Computed values

[r2SCAN] Ti5Rh [P4/mmm]: resistivity from phonons at 300 K (in the basal plane) = 46.90 μΩ cm, resistivity from phonons at 300 K (along c) = 157.0 μΩ cm, electron-phonon coupling constant λ = 1.119, electrons' mean free path at 300 K = 1.911 nm
[PBEsol] Ag2ZnCd [I-4m2], on the lattice of Ag2ZnIn: resistivity from phonons at 300 K (in the basal plane) = 5.955 μΩ cm, resistivity from phonons at 300 K (along c) = 7.622 μΩ cm, electron-phonon coupling constant λ = 0.431, electrons' mean free path at 300 K = 14.40 nm
[r2SCAN] Ti4GaGe [P4/mmm]: resistivity from phonons at 300 K (in the basal plane) = 41.88 μΩ cm, resistivity from phonons at 300 K (along c) = 81.27 μΩ cm, electron-phonon coupling constant λ = 0.292, electrons' mean free path at 300 K = 6.390 nm
[r2SCAN] VW2B2 [P4/mbm]: resistivity from phonons at 300 K (in the basal plane) = 15.20 μΩ cm, resistivity from phonons at 300 K (along c) = 36.59 μΩ cm, electron-phonon coupling constant λ = 0.419, electrons' mean free path at 300 K = 6.580 nm
[PBEsol] Hf4NiGa [I422] (remark: doubtful): resistivity from phonons at 300 K (in the basal plane) = 209.8 μΩ cm, resistivity from phonons at 300 K (along c) = 65.70 μΩ cm, electron-phonon coupling constant λ = 1.062, electrons' mean free path at 300 K = 1.458 nm
[PBEsol] SrMg6Y [P4/mmm], on the lattice of CaMg6Y: resistivity from phonons at 300 K (in the basal plane) = 23.43 μΩ cm, resistivity from phonons at 300 K (along c) = 18.73 μΩ cm, electron-phonon coupling constant λ = 0.367, electrons' mean free path at 300 K = 6.205 nm
[r2SCAN] InSi2 [R-3m]: resistivity from phonons at 300 K (in the basal plane) = 31.29 μΩ cm, resistivity from phonons at 300 K (along c) = 13.95 μΩ cm, electron-phonon coupling constant λ = 1.008, electrons' mean free path at 300 K = 6.783 nm
[PBEsol] AgCu5 [P-62m], on the lattice of AgZn5 (remark: doubtful: a control may not isolate what it is meant to, or may not be quite as described): resistivity from phonons at 300 K (in the basal plane) = 6.441 μΩ cm, resistivity from phonons at 300 K (along c) = 6.438 μΩ cm, electron-phonon coupling constant λ = 0.339, electrons' mean free path at 300 K = 13.88 nm
[PBEsol] ZrInSe [P4/nmm]: resistivity from phonons at 300 K (in the basal plane) = 21.76 μΩ cm, resistivity from phonons at 300 K (along c) = 141.7 μΩ cm, electron-phonon coupling constant λ = 0.518, electrons' mean free path at 300 K = 6.035 nm
[r2SCAN] Sc2Sb [P4/nmm]: resistivity from phonons at 300 K (in the basal plane) = 33.82 μΩ cm, resistivity from phonons at 300 K (along c) = 194.0 μΩ cm, electron-phonon coupling constant λ = 0.272, electrons' mean free path at 300 K = 4.332 nm
[PBEsol] Ti2AlN MAX phase: resistivity from phonons at 300 K (in the basal plane) = 16.36 μΩ cm, resistivity from phonons at 300 K (along c) = 22.25 μΩ cm, electron-phonon coupling constant λ = 0.264, electrons' mean free path at 300 K = 8.591 nm [measured: resistivity 25 μΩ cm (ceramic)]
[r2SCAN] AgCu2Ti [I-4m2]: resistivity from phonons at 300 K (in the basal plane) = 27.79 μΩ cm, resistivity from phonons at 300 K (along c) = 64.94 μΩ cm, electron-phonon coupling constant λ = 0.417, electrons' mean free path at 300 K = 3.762 nm
[r2SCAN] AgLaSn [I4/mmm]: resistivity from phonons at 300 K (in the basal plane) = 164.8 μΩ cm, resistivity from phonons at 300 K (along c) = 136.7 μΩ cm, electron-phonon coupling constant λ = 1.650, electrons' mean free path at 300 K = 1.557 nm
[r2SCAN] SrScPd2Al [I-4m2]: resistivity from phonons at 300 K (in the basal plane) = 26.99 μΩ cm, resistivity from phonons at 300 K (along c) = 32.56 μΩ cm, electron-phonon coupling constant λ = 0.356, electrons' mean free path at 300 K = 6.011 nm
[r2SCAN] HfNb3Ti2N6 [P3m1], on the lattice of HfNb3V2N6: resistivity from phonons at 300 K (in the basal plane) = 70.20 μΩ cm, resistivity from phonons at 300 K (along c) = 188.4 μΩ cm, electron-phonon coupling constant λ = 0.613, electrons' mean free path at 300 K = 3.117 nm
[PBEsol] Ta3AsP2 [P-6m2] (remark: doubtful): resistivity from phonons at 300 K (in the basal plane) = 27.64 μΩ cm, resistivity from phonons at 300 K (along c) = 13.68 μΩ cm, electron-phonon coupling constant λ = 0.073, electrons' mean free path at 300 K = 26.79 nm
[r2SCAN] BaCu2BP [I4mm]: resistivity from phonons at 300 K (in the basal plane) = 46.35 μΩ cm, resistivity from phonons at 300 K (along c) = 150.0 μΩ cm, electron-phonon coupling constant λ = 0.805, electrons' mean free path at 300 K = 2.827 nm
[PBEsol] Ti3Ir2Si3 [P-62m], on the lattice of Ti3Ir2Ge3: resistivity from phonons at 300 K (in the basal plane) = 49.15 μΩ cm, resistivity from phonons at 300 K (along c) = 133.9 μΩ cm, electron-phonon coupling constant λ = 0.730, electrons' mean free path at 300 K = 2.873 nm
[PBEsol] HfGa2Al [I4/mmm], on the lattice of TaGa2Al: resistivity from phonons at 300 K (in the basal plane) = 9.753 μΩ cm, resistivity from phonons at 300 K (along c) = 9.445 μΩ cm, electron-phonon coupling constant λ = 0.221, electrons' mean free path at 300 K = 15.99 nm
[r2SCAN] MgY2B6 [P6/mmm]: resistivity from phonons at 300 K (in the basal plane) = 56.40 μΩ cm, resistivity from phonons at 300 K (along c) = 19.70 μΩ cm, electron-phonon coupling constant λ = 0.519, electrons' mean free path at 300 K = 5.846 nm
[PBEsol] CaY3 [P-6m2] (remark: doubtful): resistivity from phonons at 300 K (in the basal plane) = 146.8 μΩ cm, resistivity from phonons at 300 K (along c) = 158.2 μΩ cm, electron-phonon coupling constant λ = 0.584, electrons' mean free path at 300 K = 1.552 nm
[PBEsol] B11 TiAu [P4/nmm]: resistivity from phonons at 300 K (in the basal plane) = 12.45 μΩ cm, resistivity from phonons at 300 K (along c) = 29.72 μΩ cm, electron-phonon coupling constant λ = 0.228, electrons' mean free path at 300 K = 9.162 nm
[PBEsol] Lu2N [P-3m1]: resistivity from phonons at 300 K (in the basal plane) = 36.79 μΩ cm, resistivity from phonons at 300 K (along c) = 49.14 μΩ cm, electron-phonon coupling constant λ = 0.429, electrons' mean free path at 300 K = 3.560 nm
[r2SCAN] KSrNb2O6 [P4/mmm]: resistivity from phonons at 300 K (in the basal plane) = 14.39 μΩ cm, resistivity from phonons at 300 K (along c) = 13.24 μΩ cm, electron-phonon coupling constant λ = 0.194, electrons' mean free path at 300 K = 15.83 nm